Calculated properties

r²SCAN run on amorphous InGaZnO4, Ga atom (bonded to 5 O at 1.83 to 2.09 Å), defect-free, quenched sample 8 (remark: such values missed their lab check; a learned potential made the glass) finished: quadrupole interaction constant C_Q of the ⁷¹Ga nucleus = -11.5 MHz, electric field gradient asymmetry parameter = 0.26